DFT results

According to r²SCAN with HSE06 band edges, substitutional Nd on the Ca site in Ca$_{4}$NiO$_{6}$ (R$\bar{3}$c, No. 167) (Wyckoff position 18e at (0.37, 0, 0.25)) (remark: further charges may be stable) has a ZPL for capture of a valence-band hole (initial charge state 0) of 2.12 eV, a Franck-Condon shift d$_{FC}$ for capture of a hole by a center of charge 0 of 0.73 eV, an avg. phonon energy (h⁺ capture at q = 0) of 55 meV, a HR factor S, lower limit (h⁺ capture, charge state 0) of 13.1, a classical hole capture barrier (q = 0) of 0.67 eV and a peak emission energy E$_{em}$ for hole capture at charge 0 (if radiative) of 1.39 eV.